Calculated properties

Si(111), with one H on each top Si atom, etch step (*Si)3SiBr + Br2(g) → (*Si)2SiBr2 + *SiBr (Br2 breaking the Si-Si back bond), 1.15 nm² cell by r2SCAN+rVV10 (remark: not checked against measurements) -> adsorption energy E_ads before reaction (negative = exothermic) -0.29 eV
the gas-phase dissociative electron attachment e⁻ + Pb(OH) → Pb⁻ + OH by B2GP-PLYP-D3(BJ)//ωB97X-D3(BJ) (remark: not checked against measurements) -> thermodynamic energy threshold E_thr at 0 K 2.43 eV
freestanding HfO2 membrane with (101) faces and 5 cation layers, derived from the polar oIII polymorph (Pca2_1), polar axis ∥ c, adsorbate-free by LDA on r2SCAN+rVV10 geometries (remark: not checked against measurements; includes the effect of the field from its faces' net charge; it may have no barrier to the lower form; only metastable) -> surface excess energy per unit area relative to the parent crystal, averaged over both sides 2.252 J/m², energy with respect to the bulk monoclinic (P21/c) phase 1071.8 meV per cation
β-silicon nitride (No. 176), Cr dopant on a Si site (Cr_Si), spin magnetic moments of 2 and 3 μB in charge states 0 and -1, respectively by HSE06 (remark: such barriers missed their lab check, and real ones can be far lower) -> Marcus electron-capture barrier, q = 0 1.58 eV, Marcus barrier for hole capture in charge state -1 0.81 eV